Crystal; Case; Functional; Donor CTL below the CB minimum [eV]; Acceptor level above the VBM [eV]; Ionisation energy of the defect's deepest level with respect to the closer band edge [eV]
cubic double perovskite strontium aluminum niobate; O vacancy (VO); r²SCAN, against HSE06's band edges; 0.53; 4.18; 1.15